Calculated properties

- adsorbed Co cluster of size n = 5 on Cu(111), lowest form found, unreacted with the surface: r²SCAN+rVV10 (remark: this method missed its lab check) binding energy per atom against isolated adatoms (positive if bound) 0.55 eV, energy to detach one atom as an isolated adatom 0.88 eV, binding energy per atom against free atoms (positive if bound) 3.69 eV, energy to split into adsorbed clusters of 3 and 2 atoms 1.28 eV
- dissociation step SiN(a) → N(a) + Si(a) on Ni2Si(100) (δ phase, Ni termination, b < a < c): r²SCAN+rVV10//rev-vdW-DF2 (remark: the same calculation in rev-vdW-DF2 missed its lab check) activation barrier from the adsorbed reactant 1.04 eV
- HNMe2 adsorbed on β-Si3N4(0001) with 6.0 F and 6.0 NH per nm², coverage 0.67 per nm², intact: r²SCAN+rVV10 (remark: not checked against measurements) adsorption energy (negative if bound) -0.54 eV
- an isolated pair of neutral Be and Ga atoms, lowest electronic state found, head-on collision, by centre-of-mass energy: scalar-relativistic ωB97M-V (remark: not checked against measurements) distance of closest approach (at 1 eV) 1.811 Å, distance of closest approach (at 3 eV) 1.583 Å, distance of closest approach (at 10 eV) 1.270 Å, distance of closest approach (at 30 eV) 0.969 Å, distance of closest approach (at 100 eV) 0.692 Å, distance of closest approach (at 300 eV) 0.4925 Å
- MoO2Br on Si-terminated tetragonal MoSi2(112) with 12.1 preadsorbed O atoms per nm², 1.24 nm² cell: rev-vdW-DF2 (remark: this method missed its lab check on clean surfaces; the surface itself rearranges; the layer has a lower arrangement that the search missed; may include a further rebuilding of the surface) adsorption energy (negative if bound) -2.55 eV, change in adsorption energy from the clean surface (positive if weaker) 2.35 eV
- alpha-quartz SiO2 (P3221), B on Si's site next to interstitial Cu, charge -1, spin 1/2, about C2 symmetry, nucleus: B with 4 O at 1.43 to 1.51 Å, part of the defect, 2.65 Å from the atom with the most spin: HSE06 (remark: this charge is never the stable one; in a test radical the isotropic part was over 25% off the all-electron value) isotropic ¹¹B hyperfine coupling a 0.43 MHz, axial ¹¹B hyperfine coupling b (A∥ = a + 2b) 0.29 MHz
- bcc Mo(110) / 29 O atoms per nm² / hcp Ru(0001) junction, listed from the bottom up, matched at 14:15 surface cells, strained by up to 1.4%, each crystal's close-packed rows turned from the last one's by 11°: r²SCAN + Landauer transport (remark: this method missed its lab check on sharp joins of pure metals; an idealized interface; a lower structure may exist) specific resistance of one spin channel alone (spin up) 34.6 fΩ m², specific resistance of one spin channel alone (spin down) 32.3 fΩ m²
- gas-phase DEA reaction WSCl + e⁻ → WS⁻ + Cl: ωB97M-V//ωB97X-D3(BJ) (remark: not checked against measurements; includes a large, rough spin-orbit shift; a ground state's spin is unsure) thermochemical threshold energy at 0 K 3.05 eV
- an isolated pair of neutral C and Ta atoms, lowest electronic state found, classical scattering by the repulsive part of the potential, by centre-of-mass energy: scalar-relativistic CCSD(T) (remark: not checked against measurements) momentum-transfer cross section (at 100 eV) 2.58 Å², momentum-transfer cross section (at 300 eV) 1.56 Å², momentum-transfer cross section (at 1000 eV) 0.781 Å², momentum-transfer cross section (at 3000 eV) 0.366 Å²
- MgCp2 adsorbed on TiN(111), with a full layer of O in the places of the next N, coverage 1.08 per nm², intact: r²SCAN+rVV10 (remark: an idealized termination) shortest nonbonded distance from adsorbate C to surface Ti 3.66 Å
- wurtzite Al0.67Sc0.33N co-doped with Ca (4.17% of cation sites) and Si (4.17% of cation sites), stress-free, one quasi-random Al28Sc16Si2Ca2N48 cell: PBEsol longitudinal sound speed along c at open circuit 8.39 km/s
- diamond cubic silicon, Tc interstitial, in its lowest form at each charge: DD-r²SCAN lowest principal value of the elastic dipole (positive if it expands the crystal) (charge 0) -0.1 eV, middle principal value of the elastic dipole (positive if it expands the crystal) (charge 0) 1.1 eV, highest principal value of the elastic dipole (positive if it expands the crystal) (charge 0) 1.1 eV